{"compound": "bare Co(0001) slab", "system": "O atom (bonded to 3 Co of the surface) of adsorbed atomic O, coverage 1.19 per nm²", "method": "PBEsol ΔSCF on r2SCAN+rVV10 geometries", "remark": "not checked against measurements", "core-level O 1s binding-energy shift (relative to O bonded to 2 H in gaseous H2O, after adding the adsorbate-free surface's work function) [eV]": -5.03}
{"compound": "a shorted capacitor of polar (Pca21) Hf0.5Zr0.5O2 (001) between Ti-ended TiN(111) electrodes", "system": "8 cation planes thick, ordered alloy, rock-salt TiN strained to fit the film, abrupt single-domain model, polarization counted from cubic fluorite, with 1 O added for each outermost cation at its top interface, polarized away from the top interface", "method": "TASK on r2SCAN+rVV10 geometries", "remark": "the same calculation in HSE06 missed its lab check; the film became distorted at an interface", "electron barrier (interface that the polarization points away from) [eV]": 1.77, "electron barrier (interface that the polarization points toward) [eV]": 0.61, "hole barrier (interface that the polarization points away from) [eV]": 3.52, "hole barrier (interface that the polarization points toward) [eV]": 4.68}
{"compound": "Al3Zr (zirconium trialuminide)", "space_group": "I4/mmm", "system": "Co_Al defect, the 4e Al site, D023 structure", "method": "RPBE", "remark": "not checked against measurements", "formation energy relative to that of Co's most stable site (extreme Al-rich limit, where a native defect costs no energy) [eV]": 1.30, "formation energy relative to that of Co's most stable site (extreme Zr-rich limit, where a native defect costs no energy) [eV]": 0.37, "formation energy relative to that of Co's most stable site (chemical potentials midway between their two extremes) [eV]": 0.37}
{"compound": "corundum (aluminum(III) oxide)", "system": "S_O defect, net spin 1 μB at charge +1 and 0 μB at charge 0", "method": "HSE06", "remark": "one charge is never the lowest (negative U); such energies were too low in their lab check", "vertical emission energy if radiative (electron capture at charge +1) [eV]": 5.11, "vertical photoionization energy (electron release from charge 0) [eV]": 7.49, "vertical emission energy if radiative (hole capture at charge 0) [eV]": 0.63, "vertical photoionization energy (hole release from charge +1) [eV]": 3.00}
{"compound": "wurtzite-type CoO(0001) surface with a bridging OH coverage of 5.7 nm⁻² (model of the native oxide of Co)", "system": "reaction HfCp(OMe)3 → Hf(C5H5)(OMe)2* + OMe* (HfCp(OMe)3 = (cyclopentadienyl)trimethoxohafnium), 1.40 nm² cell", "method": "HSE06-D3(BJ)//r2SCAN+rVV10", "remark": "r2SCAN+rVV10 missed its lab check on barriers; includes a rearrangement of the surface; other bonds change too; the saddle may be that of another motion", "activation barrier (from the adsorbed state) [eV]": 0.39}
{"compound": "amorphous indium-gallium oxide (1:1 In:Ga)", "system": "O atom (bonded to 2 In and 1 Ga; 2.83 Å from the defect) at an O vacancy holding one H (charge -1; as H on metal; the missing O was bonded to 3 In; nearest metals In at 1.7 Å, In at 1.9 Å, In at 2.4 Å, Ga at 3.4 Å and In at 3.4 Å)", "method": "r2SCAN", "remark": "such values missed their lab check; a learned potential made the glass; metals trap two of the electrons, and in HSE06 such forms are almost never as stable as charge +1", "quadrupole coupling C_Q of ¹⁷O [MHz]": 4.73, "field-gradient asymmetry η": 0.62}
{"compound": "free pair of neutral phosphorus and rhodium atoms", "system": "lowest electronic state found, classical scattering by the repulsive part of the potential, P striking Rh at rest, by laboratory energy", "method": "scalar-relativistic r2SCAN", "remark": "not checked against measurements", "nuclear stopping cross section (at 130 eV) [eV Å²]": 166, "nuclear stopping cross section (at 390 eV) [eV Å²]": 317, "nuclear stopping cross section (at 1301 eV) [eV Å²]": 544, "nuclear stopping cross section (at 3903 eV) [eV Å²]": 788}
{"compound": "CH3NCH2CHN(CH2)CH3* fragmentation step giving CH3NCH2CH* + CH3NCH2* on a NiSi(111) slab with an Ni/Si mixed termination", "method": "optB88-vdW//rev-vdW-DF2", "remark": "not checked against measurements", "reaction energy (each species adsorbed separately) [eV]": -1.43}
{"compound": "gas-phase EI fragmentation pathway GaCl2(OH2) + e⁻ → [GaCl2]⁺ + H2O + 2e⁻", "method": "ωB97M-V//ωB97X-D3(BJ)", "remark": "not checked against measurements", "thermochemical threshold energy at 0 K [eV]": 8.72}
{"compound": "MgO", "space_group": "Fm-3m", "system": "P on O's site, in its lowest form at each charge", "method": "HSE06", "remark": "the supercell may bias an open shell's anisotropy; not checked against measurements", "transition level above the valence band top at a hydrostatic volume change of -1.5% (+1/0) [eV]": 2.196, "transition level above the valence band top at a hydrostatic volume change of +1.5% (+1/0) [eV]": 2.135, "transition level above the valence band top at -2% biaxial strain in the (001) plane in the most favourable orientation (+1/0) [eV]": 2.169, "transition level above the valence band top at +2% biaxial strain in the (001) plane in the most favourable orientation (+1/0) [eV]": 2.084, "transition level above the valence band top at -1% strain under uniaxial stress along [110] in the most favourable orientation (+1/0) [eV]": 2.149, "transition level above the valence band top at +1% strain under uniaxial stress along [110] in the most favourable orientation (+1/0) [eV]": 2.109}
{"compound": "polar orthorhombic (Pca21) HfO2", "system": "clamped to the polar phase's (011) plane at +3% biaxial strain, in its own lowest orientation", "method": "r2SCAN+rVV10", "remark": "not checked against measurements", "theoretical band gap [eV]": 4.97}
{"compound": "gas-phase dissociation TaCl5(NCMe)⁺ → TaCl4(NCMe) + Cl⁺", "system": "NCMe: acetonitrile", "method": "ωB97M-V//ωB97X-D3(BJ)", "remark": "not checked against measurements", "dissociation energy at 0 K [eV]": 7.08}